r2SCAN + one-dimensional multiphonon theory with HSE06 coupling gives Al on Zn's site next to a vacancy of O in InGaZnO4 (P2/m) (with its cations ordered, on the O site with 2 Ga + 2 Zn neighbours at a mean 2.03 Å, net spin 1 μB at charge +2 and 0 μB at charge +1, in a metastable form at charge +2) (remark: one charge is never the lowest (negative U); the pair isn't bound at some charges; depends on where the coupling is taken; such values missed their lab check badly, and real capture can be far faster) a hole trapping cross-section at room temperature, direct multiphonon mechanism, trap charge +1 before capture of 2.1e-19 cm².
HSE06 + one-dimensional multiphonon theory gives N at an interstitial site (Nᵢ) in monoclinic hafnium oxide (net magnetization 1 μB (q = 0), 0 μB (q = -1)) (remark: the host also self-traps holes; other routes probably dominate; near or past the s-wave limit, so it only shows fast capture; depends on where the coupling is taken; such values missed their lab check badly, and real capture can be far faster) a hole trapping cross-section at room temperature, direct multiphonon mechanism, trap charge -1 before capture of 4.3e-16 cm², a hole trapping cross-section at 150 K, direct multiphonon mechanism, trap charge -1 before capture of 3.2e-16 cm², a hole trapping cross-section at 450 K, direct multiphonon mechanism, trap charge -1 before capture of 8e-16 cm², a hole trapping coefficient at room temperature via direct multiphonon emission, trap charge state -1 prior to capture of 2.9e-09 cm³/s and a thermal activation energy of σ_p near 300 K, hole capture by the defect in charge state -1 of 0.03 eV.
r2SCAN + one-dimensional multiphonon theory with HSE06 coupling predicts that H at an interstitial site adjacent to substitutional N on the C site (Hᵢ–N_C) in 4H-silicon carbide (k configuration on the C sublattice, M(q = +1) = 1 μ_B, M(q = 0) = 0 μ_B) (remark: one charge is never the lowest (negative U); the carrier changes its orbital on the way; from an extrapolated curve; such values missed their lab check badly, and real capture can be far faster) has a hole trapping cross-section at room temperature, direct multiphonon mechanism, trap charge 0 before capture of 9.6e-17 cm².
DD-r2SCAN + one-dimensional multiphonon theory with HSE06 coupling gives the N vacancy adjacent to a Si-on-N antisite defect (V_N–Si_N) in beta-silicon nitride (P6₃/m, #176) (3-fold Si-coordinated N site (mean distance 1.74 Å) and 3-fold Si-coordinated N site (mean distance 1.74 Å), total magnetic moment 0 μB for q = -2 and 1 μB for q = -3) (remark: the repulsion is overstated; such values missed their lab check badly, and real capture can be far faster) a direct multiphonon-emission cross section for conduction-band electron capture at room temperature, q = -2 of 1.8e-19 cm².
HISS + one-dimensional multiphonon theory with HSE06 coupling gives Mo at an interstitial site (Moᵢ) in gallium nitride (total magnetization (μB): 0 for q = +4, 1 for q = +3, metastable minimum for q = +3) (remark: a lower electronic state was found; an unsure charge correction; from an extrapolated curve; other routes probably dominate; such values missed their lab check badly, and real capture can be far faster) a direct multiphonon-emission cross section for conduction-band electron capture at room temperature, q = +4 of 1.4e-21 cm².
r2SCAN + one-dimensional multiphonon theory with HSE06 coupling gives a Si self-interstitial (Siᵢ) in zinc-blende Si₀.₅Ge₀.₅ (alloy with ordered site occupancy, spin-only moment 1 μ_B at charge state +1, 0 μ_B at charge state 0) (remark: one charge is never the lowest (negative U); one vibration describes it poorly; the carrier changes its orbital on the way; one charge would lose its carrier to a band; such values missed their lab check badly, and real capture can be far faster) a hole trapping cross-section at room temperature, direct multiphonon mechanism, trap charge 0 before capture of 1.4e-16 cm².
DD-r2SCAN + one-dimensional multiphonon theory with HSE06 coupling gives substitutional S on the O site (S_O) in sapphire (alumina) (total magnetization (μB): 1 for q = +3, 0 for q = +2, metastable minimum for q = +3) (remark: one charge is never the lowest (negative U); the repulsion is overstated; depends on where the coupling is taken; such values missed their lab check badly, and real capture can be far faster) a hole trapping cross-section at room temperature, direct multiphonon mechanism, trap charge +2 before capture of 1.6e-19 cm².
HISS + one-dimensional multiphonon theory with HSE06 coupling predicts that Au on Si's site next to Te on Si's site in diamond cubic Si (Fd-3m) (net spin 2 μB at charge +1 and 1 μB at charge 0) (remark: the spin is unsure; from an extrapolated curve; such values missed their lab check badly, and real capture can be far faster) has a hole trapping cross-section at room temperature, direct multiphonon mechanism, trap charge 0 before capture of 1.8e-18 cm².